DFT results

compound, case, method, Fermi-referenced Ru 3d5/2 XPS binding energy calibrated to a single measured peak [eV], Ru 3d5/2 core-level shift with respect to the substrate line [eV]
clean Ru(0001), "surface Ru atom (bonded to 9 Ru, and to N of the adsorbate; level with the adsorbate-free surface's top heavy atom; one of 2 alike) beside intact adsorbed N2H4, coverage 0.99 per nm²", RPBE ΔSCF on r²SCAN+rVV10 geometries, 279.83, -0.17